Calculated properties

* antiparallel bilayer of CdI2-type PbCl2 on InSe with its upper layer shifted 5/6 of the cell's long diagonal from AbbA AcB stacking, sites lettered from the bottom, anions in capitals, strained to a common lattice, AbbA BaC is at 1/3: r2SCAN+rVV10 (remark: not checked against measurements) energy relative to AbbA BaC stacking 53.35 meV per unit cell, interlayer spacing between the facing atomic planes 3.475 Å, electrostatic potential step (vacuum above minus below) 36.5 mV
* anti-aligned SnS₂-on-GaS bilayer in the AbbA CbA registry, anion positions in capital letters, lowest plane first, strained to remove the lattice mismatch: HSE06-D3(BJ) on r2SCAN+rVV10 geometries (remark: not checked against measurements; sensitive to the layer spacing, which this method didn't relax) energy relative to AbbA BaC stacking -2.45 meV per unit cell
* antiparallel bilayer of SnS2 on GaSe with its upper layer shifted 5/12 of the cell's long diagonal from AbbA AcB stacking, sites lettered from the bottom, anions in capitals, strained to a common lattice, AbbA BaC is at 1/3: r2SCAN+rVV10 (remark: not checked against measurements) energy relative to AbbA BaC stacking 8.73 meV per unit cell, interlayer spacing between the facing atomic planes 3.248 Å, electrostatic potential step (vacuum above minus below) -64.0 mV
* SnSe₂ on GaSe (antiparallel heterobilayer, AbbA AcB stacking), anion positions in capital letters, lowest plane first, strained to remove the lattice mismatch: r2SCAN+rVV10 (remark: not checked against measurements) energy relative to AbbA BaC stacking 71.24 meV per unit cell, interlayer spacing between the facing atomic planes 3.912 Å, electrostatic potential step (vacuum above minus below) -31.9 mV
* PtS₂ on GaS (antiparallel heterobilayer, AbbA AcB stacking), anion positions in capital letters, lowest plane first, strained to remove the lattice mismatch: DFT (LDA) (remark: not checked against measurements) energy relative to AbbA BaC stacking 61.39 meV per unit cell, interlayer spacing between the facing atomic planes 3.658 Å, electrostatic potential step (vacuum above minus below) -64.0 mV